When gaseous Ta(OH)2 is calculated with r2SCAN-D4//PBE0-D3(BJ) (remark: a ground state's spin is unsure), the energy of the quartet relative to the doublet is -1.7 kJ/mol. When gaseous Co(dmae)2 (dmae: 2-dimethylaminoethoxo) is calculated with ωB97M-V//PBE0-D3(BJ), the energy of the quartet relative to the doublet is 21.4 kJ/mol. We ran ωB97M(2)//PBE0-D3(BJ) on gaseous Co(iPrCp)2 (remark: a ground state's spin is unsure) and found that its energy of the quartet relative to the doublet is 144.7 kJ/mol. When gaseous Ru(mmp)3 (mmp: 1-methoxy-2-methyl-2-propoxo) is calculated with PBE0-D3(BJ), the energy of the quartet relative to the doublet is 26.4 kJ/mol. We ran r2SCAN-D4//PBE0-D3(BJ) on gaseous ZrEt (remark: a ground state's spin is unsure) and found that its energy of the quartet relative to the doublet is -13.9 kJ/mol. We ran ωB97M-V//PBE0-D3(BJ) on gaseous ZrMe (remark: a ground state's spin is unsure) and found that its energy of the quartet relative to the doublet is 11.6 kJ/mol. When gaseous TaMe2 is calculated with r2SCAN-D4//PBE0-D3(BJ) (remark: a ground state's spin is unsure), the energy of the quartet relative to the doublet is 8.3 kJ/mol. When gaseous Ni(CH3N(CH3)CH2CH(CH2)O)(dmap) (dmap: 1-dimethylamino-2-propoxide) is calculated with PBE0-D3(BJ)//ωB97X-D3(BJ), the energy of the quartet relative to the doublet is 8.2 kJ/mol. We ran ωB97M(2)//PBE0-D3(BJ) on gaseous CoCp2 (remark: a ground state's spin is unsure) and found that its energy of the quartet relative to the doublet is 133.3 kJ/mol. We ran PBE0-D3(BJ)//ωB97X-D3(BJ) on gaseous RhF5I (remark: spin-contaminated; a ground state's spin is unsure) and found that its energy of the quartet relative to the doublet is -1.1 kJ/mol. When gaseous Ta(NMe2)2 is calculated with ωB97M-V//PBE0-D3(BJ), the energy of the quartet relative to the doublet is 39.0 kJ/mol.